Calculated properties

DFT-r2SCAN run on Co12La2Si7 in P-6, no. 174 finished: nearest neighbours (Co–Si) = 2.17 Å, nearest neighbours (La–Co) = 3.01 Å, nearest neighbours (La–Si) = 3.03 Å
DFT-r2SCAN run on Cu2ZrHfSi4 in P4mm, no. 99 finished: nearest neighbours (Cu–Si) = 2.38 Å, nearest neighbours (Si–Si) = 2.60 Å, nearest neighbours (Hf–Si) = 2.73 Å, nearest neighbours (Zr–Si) = 2.75 Å
r2SCAN+rVV10 run on C8H20N22O6 in P-1, no. 2 finished: nearest neighbours (H–O) = 0.98 Å, nearest neighbours (H–N) = 1.02 Å, nearest neighbours (C–H) = 1.09 Å, nearest neighbours (O–N) = 1.25 Å, nearest neighbours (N–N) = 1.29 Å, nearest neighbours (C–N) = 1.30 Å
DFT-r2SCAN run on Zn2IrHf3 in P-3m1, no. 164 finished: nearest neighbours (Hf–Zn) = 2.82 Å, nearest neighbours (Hf–Ir) = 2.83 Å
r2SCAN+rVV10 run on C11H9CeN2O7 in P-1, no. 2 finished: nearest neighbours (Ce–O) = 2.38 Å
r2SCAN+U+rVV10 run on CdNiCl4 in C2/m finished: nearest neighbours (Ni–Cl) = 2.42 Å, nearest neighbours (Cd–Cl) = 2.61 Å
DFT-r2SCAN run on Al4Ir2RhLa in R-3m, no. 166 finished: nearest neighbours (Rh–Al) = 2.46 Å, nearest neighbours (Ir–Al) = 2.53 Å, nearest neighbours (La–Al) = 3.19 Å
DFT-r2SCAN run on RuCoFe14 in Cmmm, no. 65 finished: nearest neighbours (Fe–Fe) = 2.47 Å, nearest neighbours (Fe–Co) = 2.48 Å, nearest neighbours (Fe–Ru) = 2.49 Å